clean Pt(111) surface, HfCl4 adsorbed on a full inhibitor layer of butanethiol (bound by BuSH → C4H9S* + ½ H2; 5.4 per nm²), 1.67 nm² cell
functional: rev-vdW-DF2//r2SCAN+rVV10
remark: not checked against measurements
molecular adsorption energy (negative if bound): -0.32 eV

amorphous InGaZnO₄ with a low mass density of 5.53 g cm⁻³, 13 O atoms (those within 4 Å of the defect) at an O vacancy holding one H (charge +1; as H on metal; the missing O was bonded to 1 Ga and 3 Zn; nearest metals Ga at 1.9 Å, Zn at 2.1 Å, Zn at 2.7 Å, Zn at 3.3 Å and Zn at 3.4 Å)
functional: r²SCAN
remark: not checked against measurements; a learned potential made the glass; without the cell's charged background, about 0.2 eV higher per unit of positive charge
mean initial-state O 1s binding-energy shift (relative to the same atoms without the defect): 0.05 eV

stepped (0001̄) surface of 4H-SiC (bilayer step height), all other surface sites capped by H, reaction CH3Cl(g) → CH3* + Cl* (dissociative adsorption; CH3 goes to the Si atom and Cl to the C atom) at an atom of a step's edge and the lower terrace's nearest (bare Si and bare C), 2.62 nm² cell
functional: r2SCAN+rVV10
C-Si distance at the transition state (a bond that the reaction forms): 2.66 Å
Cl-C distance at the transition state (a bond that the reaction forms): 2.28 Å
C-Cl distance at the transition state (a bond that the reaction breaks): 2.39 Å
lower bound on the transition state's imaginary frequency: 270 cm-1

bare TiN(100) slab, reaction MoCl5 → MoCl4* + Cl* at a full inhibitor layer of benzenethiol (bound by PhSH → C6H5S* + ½ H2; 2.8 per nm²), less one molecule per cell,, 1.78 nm² cell, gas at 10 Pa
functional: transition-state theory on rev-vdW-DF2//r2SCAN+rVV10
remark: not checked against measurements; an unconfirmed saddle; the inhibitors move aside, over an unknown barrier; the product can fall back, so it assumes a further step that takes 1 s; with estimated vibrations
log10 of the net rate per site in s⁻¹, ignoring competing reactions (250 °C): -6.6
log10 of the net rate per site in s⁻¹, ignoring competing reactions (400 °C): -5.0
log10 of the net rate per site in s⁻¹, ignoring competing reactions (550 °C): -4.0

HfIr₃B₄ (space group P6₃/m), r2SCAN structure
functional: r2SCAN + SOC
product ρλ of resistivity and mean free path (constant mean free path, along a): 32.9 ×10⁻¹⁶ Ω m²
product ρλ of resistivity and mean free path (constant mean free path, along c): 12.5 ×10⁻¹⁶ Ω m²
product ρλ of resistivity and mean free path (constant mean free path, from the conductivity's mean over directions): 21.3 ×10⁻¹⁶ Ω m²

polar orthorhombic (space group No. 29) ZrO₂ co-substituted with La (6.25% of cation sites) and Gd (6.25% of cation sites) plus compensating O-site vacancies (3.12% of O sites), stress-free, one quasi-random Zr28La2Gd2O62 cell
functional: r²SCAN
remark: not checked against measurements; the polar phase is strongly distorted; uncertain, as one strain is very soft
Hill bulk modulus: 195 GPa
Hill shear modulus: 77 GPa

gas-phase dissociative ionization e⁻ + WF5(NEtMe) → WF5⁺ + NEtMe + 2 e⁻
functional: B2GP-PLYP-D3(BJ)//ωB97X-D3(BJ)
remark: not checked against measurements
thermochemical threshold energy at 0 K: 12.34 eV

gas-phase dissociation RhCp(chd)⁻ (rearranged) → RhCp⁻ + chd, chd: 1,3-cyclohexadiene
functional: ωB97M-V//ωB97X-D3(BJ)
remark: not checked against measurements; the ion is at best metastable
dissociation energy at 0 K: 2.37 eV

hafnium zirconate (space group P1̄), As replacing Hf, an ordered alloy
functional: r2SCAN with HSE06 band edges
remark: the host's gap may be too narrow; this method missed its lab check
transition level above valence band (+1/-1): 2.28 eV
transition level below conduction band (+1/-1): 3.10 eV

gaseous Sb(NH2)⁺, doublet, cation of: amidoantimony
functional: ωB97X-D3(BJ)
Hirshfeld charge on the Sb atom: 0.86 e
Hirshfeld charge on the amido ligand: 0.14 e
Hirshfeld spin population on the Sb atom: 0.97
Hirshfeld spin population on the amido ligand: 0.03

Si₂Cl₆ adsorption on clean P4_2/mnm TiO₂(110), coverage 0.87 per nm², intact
functional: r2SCAN+rVV10
remark: at best metastable, as a reacted form is lower in r2SCAN+rVV10
deformation energy of the surface: 0.04 eV
deformation energy of the adsorbate: 0.03 eV
interaction energy of the deformed adsorbate and surface: -0.87 eV
nonlocal dispersion term of the adsorption energy: -0.49 eV

thermal ALD of Ni2Si on Ni-terminated δ-Ni2Si(100) (axes b < a < c) from Ni(iPr-dad)2, then SiH3Cl, doses: 10 Pa for 2 s then 100 Pa for 10 s, with 5 s purges, iPr-dad: 1,4-diisopropyl-1,4-diazabutadiene
functional: a mean-field microkinetic model on rev-vdW-DF2 (worse than guessing on published processes)
remark: this model missed its lab check; growth from the precursor alone may be false; the model has no sink for the precursor's carbon, so any that stays limits growth; some by-products' volatility is assumed; saturation is unsure, as dense layers rebuild the surface; no growth of Ni2Si, with solid SiC favoured; that may be false, as this functional puts deposition too far uphill
net Ni growth per cycle (300 °C): 0.00 atoms/nm²
net Si growth per cycle (300 °C): 0.00 atoms/nm²
net Ni growth per cycle (400 °C): 0.00 atoms/nm²
net Si growth per cycle (400 °C): 0.00 atoms/nm²

bare monoclinic HfO2(-111), surface Hf atom (bonded to 6 O, and to N of the adsorbate; 0.8 Å below the adsorbate-free surface's top heavy atom; one of 2 alike) beside intact adsorbed Hf(NMe2)4, coverage 0.76 per nm²
functional: HSE06 ΔSCF on r2SCAN+rVV10 geometries
remark: its lab check passed, but had no case like this; less sure for a transition metal in a compound
core-level Hf 4f7/2 binding-energy shift (relative to the substrate's own line): -0.22 eV

isolated Rh⁰–Ba⁰ atom pair, lowest electronic state found, classical scattering by the repulsive part of the potential, by centre-of-mass energy
functional: scalar-relativistic CCSD(T)
remark: not checked against measurements; less sure, as one determinant describes the pair poorly
momentum-transfer cross section (at 100 eV): 5.17 Å²
momentum-transfer cross section (at 300 eV): 3.49 Å²
momentum-transfer cross section (at 1000 eV): 2.02 Å²

silver tantalate (space group R3̄c)
functional: PBEsol
remark: the same calculation in r2SCAN+rVV10 missed its lab check; the soft mode is very sensitive to the pseudopotentials
static dielectric constant (at 0 K): 349.0

hydroxylated α-Al₂O₃(0001) slab with 15.3 bridging OH per nm² of surface, ordered monolayer of the aminosilane C22H49NSi (O-H* + R-SiMe2(NMe2) → O-SiMe2R* + HNMe2, R = octadecyl), 3.41 molecules per nm², 2 per cell
functional: rev-vdW-DF2
remark: this kind of calculation missed its lab check
monolayer thickness (from the uncoated surface's top atom to the molecules', not counting H): 17.6 Å

the gas-phase dissociative electron attachment e⁻ + TaHCl → TaCl⁻ + H
functional: PBE0-D3(BJ)//ωB97X-D3(BJ)
remark: not checked against measurements; includes a large, rough spin-orbit shift; a ground state's spin is unsure
thermochemical threshold energy at 0 K: 1.79 eV

beta-Si3N4 (space group P63/m), C on N's site, charge 0, spin 1/2, on the N site with 3 Si at a mean 1.73 Å, about C3h symmetry, nucleus: N with 3 Si at 1.73 Å, 2.85 Å from the atom with the most spin, mean of 3 alike
functional: HSE06
isotropic ¹⁴N hyperfine coupling a: -0.92 MHz
axial ¹⁴N hyperfine coupling b (A∥ = a + 2b): -0.09 MHz
quadrupole coupling eQVzz/h of ¹⁴N: -2.32 MHz
field-gradient asymmetry η: 0.17
net spin on the atom (in its Voronoi cell): -0.001 electrons
net p spin on the atom (in its PAW sphere): -0.001 electrons

N at the (112̄4)[11̄00] symmetric tilt grain boundary in hcp Ru, interstitial, 1.55 solute atoms per nm²
functional: LAK + Landauer transport
remark: the same calculation in r2SCAN missed its lab check on pure metals' clean boundaries; may not be converged
specific resistance added to the clean boundary's: -0.092 fΩ m²
specific resistance: 0.657 fΩ m²
mean electron reflection probability: 53.7 %
Landauer conductance per area: 0.8182 ×10¹⁵ S/m²

H₃O⁺-mediated Al–O bond hydrolysis in Al(OH)₂(H₂O)–OAl(OH)₂(H₂O) (Al₂O₃ cluster model) in aqueous solution, 3 further explicit waters, etchant at 1 mol/L, hydrolysis
functional: r2SCAN-D4/SMD//B3LYP-D4
remark: this method missed its lab check; the change with temperature is unreliable; the metal has fewer neighbors than in many solids, so may react far more easily than its film; the metal may hold too few waters; ωB97M-V's barriers on metals are below measured ones; forms with a further bridge, which can be much lower, were left out
log10 of the Eyring rate per bond in s⁻¹ (80 °C, 1 mol/L of etchant): 5.4
log10 of the Eyring rate per bond in s⁻¹ (160 °C, 1 mol/L of etchant): 6.4

surface reaction Al(CH₃)ClI* → Al(CH₃)I* + Cl* on the Al-terminated γ-TiAl(110) surface
functional: harmonic transition-state theory on rev-vdW-DF2
remark: this method missed its lab check on barriers
log10 of the forward rate constant in s⁻¹ (200 °C): 10.7
log10 of the forward rate constant in s⁻¹ (300 °C): 11.1
log10 of the forward rate constant in s⁻¹ (400 °C): 11.3
log10 of the backward rate constant in s⁻¹ (300 °C, per site at unit coverages): 12.1
log10 of the reaction probability per collision from the gas (300 °C): 0.0

gaseous PdBr, name: palladium monobromide
functional: PBE0-D3(BJ)//ωB97X-D3(BJ)
remark: not checked against measurements
vertical electron affinity: 2.02 eV
adiabatic electron affinity: 2.03 eV
anion vertical detachment energy: 2.05 eV

amorphous In-Ga-Zn oxide (In:Ga:Zn = 4:2:3), O atom (neighbours Ga at 1.90 Å (which has 4 O), Ga at 1.92 Å (4 O), In at 2.17 Å (3 O); 3.79 Å from the defect) at an O vacancy holding one H (charge 0; as H on metal; the missing O was bonded to 2 In and 1 Zn; nearest metals In at 1.8 Å, Zn at 2.0 Å, In at 2.2 Å, In at 3.5 Å and Ga at 3.5 Å)
functional: HSE06 on r2SCAN geometries
remark: not checked against measurements; a learned potential made the glass; it may ionize in a larger cell; this form is never the stable one in HSE06
isotropic ¹⁷O hyperfine coupling: -32.2 MHz
principal ¹⁷O hyperfine value (smallest in size): -24.2 MHz
principal ¹⁷O hyperfine value (middle in size): -24.3 MHz
principal ¹⁷O hyperfine value (largest in size): -48.1 MHz

H interstitial in amorphous In-Ga-Zn-O (In:Ga:Zn = 2:1:1), 171-atom sample no. 2, Fermi level at the conduction band minimum, against ½H2
functional: DD-PBE0
remark: a learned potential made the glass; not checked against measurements
formation energy at the most stable site (charge +1): -0.72 eV
formation energy at the most stable site (charge -1, counting only the hydride at -1): 0.37 eV
formation energy at the most stable site (charge -1, as a hydroxyl beside two trapped electrons): -0.60 eV